Simulation summary

Within B2GP-PLYP-D3(BJ)//ωB97X-D3(BJ), the gas-phase ion-pair formation e⁻ + PH(NEtMe)2 → P(NEtMe)2⁺ + H⁻ + e⁻ (remark: not checked against measurements) is found to have a thermodynamic energy threshold E_thr at 0 K of 7.89 eV.
Within r2SCAN ΔSCF on r2SCAN+rVV10 geometries, a surface Ta atom (bonded to H and 10 Ta, and to O of the adsorbate; 0.1 Å above the adsorbate-free surface's top heavy atom) beside reacted iPrOH (split into C3H7O (on Ta) and H (on Ta)) on bare Ta(110) surface (coverage = 0.81/nm2) (remark: other products may be lower) is found to have a Ta 4f7/2 core-level binding energy relative to E_F (calibrated against one experimental peak) of 22.25 eV, a binding energy offset of the tantalum 4f7/2 photoemission peak from the substrate's own peak of 0.69 eV, an initial-state component of the Ta 4f7/2 binding energy shift with respect to the substrate line of 0.76 eV and a ΔBE_final(Ta 4f7/2) vs. substrate peak of -0.07 eV.
Within RPBE//rev-vdW-DF2, the reaction Ir(Me-amd)(CO)2* → Ir(Me-amd)(CO)* + CO* on Ir(111) precovered with 5.6 CO per nm² (1.61 nm² cell, Me-amd: N,N'-dimethylacetamidinate) (remark: the barrier may be too high, as the path starts above the reactants' lowest state; the top lies below the separated reactants or products) is found to have an E_a,app (from the gas-phase reactant) of 0.50 eV and a transition-state destabilisation relative to the clean surface, both energies referenced to the gas (positive = less stable) of 1.14 eV.
Migration of the Ge interstitial in tungsten carbide (WC) [No. 187] was studied in DFT (r2SCAN) (remark: not checked against measurements), where its migration energy in the (001) plane equals 1.57 eV, its upper limit on the migration energy for diffusion in all three dimensions equals 4.93 eV, its formation energy of the highest transition state for Ge migration, referenced to bulk Ge equals 10.68 eV, its E_int − E_min, with E_int for the true interstitial and E_min for the lowest-energy form, on a host site equals 0.07 eV and its migration barrier for purely interstitial diffusion, without occupying a host lattice site equals 4.79 eV.